Computed values

| Compound | Space group | Case | Method | Remark | Isotropic component of the ⁹¹Zr hyperfine tensor [MHz] |
|---|---|---|---|---|---|
| monoclinic ZrO₂ | - | Cl_O–Va_O center, charge -2, spin 1/2, on the O site with 4 Zr at a mean 2.21 Å and the O site with 3 Zr at a mean 2.09 Å, about C1 symmetry, nucleus: Zr with 7 O at 2.05 to 2.40 Å, 5.65 Å from the atom with the most spin | DD-PBE0 on HSE06 geometries | hardly checked against measurements for such a metal; much of the isotropic part may be the PAW potential's error; the isotropic part is numerically unsure by about 3 MHz; the orbital term is left out, and may be large; the isotropic part lacks core polarization | -13.0 |
| ordered Hf₀.₅Zr₀.₅O₂ | Pc | C_O, polar orthorhombic phase, Hf and Zr in alternate (001) planes, charge +1, spin 1/2, on the O site with 2 Hf and 2 Zr at a mean 2.19 Å, about C1 symmetry, nucleus: Zr with 7 O at 2.04 to 2.27 Å, 4.52 Å from the atom with the most spin | r2SCAN on HSE06 geometries | this charge is never the stable one; the isotropic part is numerically unsure by about 3 MHz; the isotropic part lacks core polarization; in a test radical the isotropic part was over 25% off the all-electron value | -7.56 |